First-principles data

[HSE06 hybrid DFT] F6IrLi (R-3), Na substitutional on Li, substituted fraction x = 1/4: total magnetic moment per cell = 7.998 Bohr magnetons, maximum local spin moment = 1.397 Bohr magnetons
[r2SCAN meta-GGA] FIrS, Ni substitutional on Ir in a sheet, substituted fraction x = 1/12: total magnetic moment per cell = 1 Bohr magnetons, maximum local spin moment = 1.193 Bohr magnetons
[DFT-LDA] Al5As7In2 (R3m), Pb substitutional on In (site 1 of 2), substituted fraction x = 1/6 (remark: doubtful): total magnetic moment per cell = 0.000 Bohr magnetons, maximum local spin moment = 0.000 Bohr magnetons
[r2SCAN meta-GGA] Br2ClHK4 (P2/m), O substitutional on Cl, substituted fraction x = 1/4: total magnetic moment per cell = 1 Bohr magnetons
[r2SCAN meta-GGA] Cs2SrMgBi2 (P-4m2), neutral Sr vacancy, 24-atom cell: total magnetic moment per cell = 2 Bohr magnetons, maximum local spin moment = 0.259 Bohr magnetons
[mBEEF] Mo3Se4Te4V (P3m1), S substitutional on Te (site 4 of 4), S doping level: 25%: total magnetic moment per cell = 0.997 Bohr magnetons, maximum local spin moment = 1.222 Bohr magnetons
[AM05] Ag2InAlTe4 (I-4), Pb substituting for In, 1 in 5 (remark: doubtful: the moment doesn't fit the electron count, so bands are partly filled on this k-mesh): total magnetic moment per cell = 0.750 Bohr magnetons, maximum local spin moment = 0.068 Bohr magnetons
[vdW-DF2] S3Ti (P21/m), La substitutional on Ti, substituted fraction x = 1/8: total magnetic moment per cell = 0.992 Bohr magnetons, maximum local spin moment = 0.089 Bohr magnetons
[DFT (PBEsol)] CuLaO3 (Ama2), Hf substitutional on La, substituted fraction x = 1/6: total magnetic moment per cell = 1 Bohr magnetons, maximum local spin moment = 0.168 Bohr magnetons
[TASK] beta′-MoO3 (P21/c), Zn substitutional on Mo (site 2 of 2), substituted fraction x = 1/8: total magnetic moment per cell = 4 Bohr magnetons, maximum local spin moment = 1.376 Bohr magnetons
[r2SCAN meta-GGA] Ca3LiO6Sb (R-3c), Sn substitutional on Sb, substituted fraction x = 1/4: total magnetic moment per cell = 1 Bohr magnetons, maximum local spin moment = 0.087 Bohr magnetons
[PBEsol+SOC] CdMg2Se3 (Cc), As substitutional on Se (site 3 of 3), As doping level: 5.56%: total magnetic moment per cell = 0.988 Bohr magnetons, maximum local spin moment = 0.268 Bohr magnetons, maximum on-site orbital magnetic moment (absolute value) = 0.044 Bohr magnetons
[r2SCAN meta-GGA] Cu2GeMnS4 (I-42m), Hg substitutional on Cu, substituted fraction x = 1/8: total magnetic moment per cell = 19.02 Bohr magnetons, maximum local spin moment = 4.234 Bohr magnetons
[r2SCAN+D3(BJ)-ATM] Fr2HCl (R-3m), Ba substituting for Fr, 1 in 14 (remark: doubtful: the moment doesn't fit the electron count, so bands are partly filled on this k-mesh): total magnetic moment per cell = 0.750 Bohr magnetons, maximum local spin moment = 0.020 Bohr magnetons
[LAK] S4SnTi (P2221), Al substitutional on Sn, substituted fraction x = 1/4: total magnetic moment per cell = 1 Bohr magnetons, maximum local spin moment = 0.315 Bohr magnetons
[r2SCAN meta-GGA] As4CdIn4Se (R3m), Ge substitutional on As (site 1 of 4), substituted fraction x = 1/16 (remark: doubtful: the moment doesn't fit the electron count, so bands are partly filled on this k-mesh): total magnetic moment per cell = 0.556 Bohr magnetons, maximum local spin moment = 0.126 Bohr magnetons
[r2SCAN+D3(BJ)] CsYZnTe3 (Cmcm), Hf substituting for Y, 1 in 6: total magnetic moment per cell = 1 Bohr magnetons, maximum local spin moment = 0.504 Bohr magnetons
[DFT (PBEsol)] cristobalite-type GeO2 (P41212), Cd substitutional on Ge, Cd doping level: 6.25%: total magnetic moment per cell = 2 Bohr magnetons, maximum local spin moment = 0.350 Bohr magnetons
[N12] tetragonal SrTiO3 (I4/mcm), Lu substituting for Sr, 1 in 8 (remark: doubtful): total magnetic moment per cell = 0.290 Bohr magnetons, maximum local spin moment = 0.034 Bohr magnetons
[r2SCAN meta-GGA] F6MnTi (Fm-3m), neutral He at an interstitial site, 32 atoms/cell: total magnetic moment per cell = 20 Bohr magnetons, maximum local spin moment = 4.404 Bohr magnetons
[DFT (PBEsol)] ordered Ga0.5Al0.5P (P3m1), neutral Al vacancy (site 3 of 4), 48 atoms/cell: total magnetic moment per cell = 0.957 Bohr magnetons, maximum local spin moment = 0.280 Bohr magnetons
[MS-PBEl] N7Nb3Ta2V2 (P3m1), Cl substitutional on N (site 4 of 7), Cl doping level: 4.76% (remark: doubtful: the moment doesn't fit the electron count, so bands are partly filled on this k-mesh): total magnetic moment per cell = 0.798 Bohr magnetons, maximum local spin moment = 0.258 Bohr magnetons
[r2SCAN meta-GGA] LiNbO3-type LiO3Ta, Cd substitutional on Ta, substituted fraction x = 1/8 (remark: doubtful): total magnetic moment per cell = 1 Bohr magnetons
[r2SCAN meta-GGA] akimotoite (MgO3Si), Ga substitutional on Si, substituted fraction x = 1/8: total magnetic moment per cell = 1 Bohr magnetons, maximum local spin moment = 0.098 Bohr magnetons